We ran HSE06 ΔSCF on r2SCAN+rVV10 geometries on a surface Zn atom (bonded to 4 O; 1.1 Å below the adsorbate-free surface's top heavy atom) beside intact adsorbed MoF6 on InGaZnO4 (amorphous, 6.9 surface OH per nm²) (surface coverage 0.86 nm⁻²) (remark: its lab check passed, but had no case like this; one small patch, and a learned potential made the glass; the surface is metastable, as it has a lower form; its calibration, in a metal, may not carry over; at best metastable, as a reacted form is lower; a bond of the surface opens) and found that its Zn 2p3/2 XPS binding energy referred to the vacuum level of the surface before adsorption and calibrated to a single measured peak is 1027.12 eV. When a surface Zn atom (bonded to 4 O, and to O of the adsorbate; 1.1 Å below the adsorbate-free surface's top heavy atom) beside reacted acetic acid (split into C2H3O2 (on Zn) and H (on O)) on hydroxyl-covered wurtzite-type ZnO(0001) bearing 5.6 bridge-bonded OH groups per square nanometer (surface coverage 0.92 nm⁻²) is calculated with PBEsol ΔSCF on r2SCAN+rVV10 geometries (remark: the slab has an unscreened polarization field; the slab's own field lowers the top's lines by roughly 0.2 eV against the substrate's; its calibration, in a metal, may not carry over; other products may be lower), the Zn 2p3/2 XPS binding energy referred to the vacuum level of the surface before adsorption and calibrated to a single measured peak is 1024.26 eV.